Computed values

| Crystal | Space group | Method | Result |
|---|---|---|---|
| MgHf3Ir4 | R-3m | r2SCAN | μ_0M_s 0.11 T; spin polarization at EF -11 % |
| Ni9RuAl2 | P4/mmm | r2SCAN | μ_0M_s 0.51 T; spin polarization at EF -40 % |
| gadolinium(III) iodate (Gd(IO3)3) | #14 | r2SCAN | μ_0M_s 0.41 T |
| Al(SeO3)2·2H2O | #14 | r2SCAN+rVV10 | μ_0M_s 0.072 T; spin polarization at EF -100 % |
| NiPd4Zn3 | P4/mmm | r2SCAN | μ_0M_s 0.073 T; spin polarization at EF -39 % |
| As2CrCs2Na | #72 | r2SCAN+rVV10 | μ_0M_s 0.19 T; spin polarization at EF 100 % |
| SrZnIO6 | P312 | r2SCAN | μ_0M_s 0.093 T; spin polarization at EF -100 % |
| Nb2Ni3Ru3 | #47 | r2SCAN | μ_0M_s 0.059 T; spin polarization at EF 3 % |